Calculated properties

- Hf3Ni20B6 in Fm-3m: r2SCAN formation energy per atom -0.4 eV per atom